AlIr₂NbSr (I4̄m2, tetragonal) by r2SCAN => plasma frequency 3.18 eV, rms Fermi velocity 3.16 ×10⁵ m/s, resistivity times mean free path 16.7 ×10⁻¹⁶ Ω m², lowest plasma frequency 3.09 eV, highest plasma frequency 3.23 eV, resistivity times mean free path along best axis 16.7 ×10⁻¹⁶ Ω m²
AlGaS₃ (Cmc2₁, orthorhombic) by r2SCAN + spin-orbit coupling => r2SCAN gap with the coupling 2.93 eV
C₁₆H₃₀Al₂N₂O₂ (P1̄, triclinic) by r2SCAN+rVV10 => mean electron mass 3.20 m_e
Zr4GeC2Bi (P-6m2) by r2SCAN => absorption of a small sphere in water (400 to 700 nm) 16 μm²/μm³, absorption of a small sphere in water (700 to 1350 nm) 6.2 μm²/μm³
Mg3AuZn2 (P4/mmm) by r2SCAN => width of hyperbolic range 0.00 eV, mean interband ε2 from 800 to 2500 nm 63
cubic perovskite CsF₃Hg by r2SCAN => mean Bader basin volume (Cs) 33.5 Å³, mean Bader basin volume (Hg) 17.5 Å³, mean Bader basin volume (F) 15.1 Å³
GaSnY₂ (Amm2, orthorhombic) by r2SCAN => plasma frequency 3.40 eV, rms Fermi velocity 4.14 ×10⁵ m/s, resistivity times mean free path 18.7 ×10⁻¹⁶ Ω m², lowest plasma frequency 1.97 eV, highest plasma frequency 4.72 eV, resistivity times mean free path along best axis 9.77 ×10⁻¹⁶ Ω m²
O₄PaV (Cmmm, orthorhombic) by r2SCAN shifted to the HSE06 gap => calculated onset above band gap 0.44 eV, onset of direct absorption at 10 per μm 3.88 eV, direct absorption at 589 nm 0.00 per μm, efficiency of an ideal solar cell 0.5 μm thick by direct absorption 5.6 %